Computed values

Formula & Space group & Functional & Remark & ω of the strongest Raman line (ω > 50 cm⁻¹, HSE06) [1/cm] \\
\hline
Ca$_{3}$Mg$_{3}$Te$_{2}$O$_{12}$ & Ia$\bar{3}$d & HSE & with a line 68% as strong at 506 cm⁻¹ & 792 \\
WS$_{2}$ & P$\bar{6}$2c & HSE06+D3 & with a line 82% as strong at 375 cm⁻¹ & 452 \\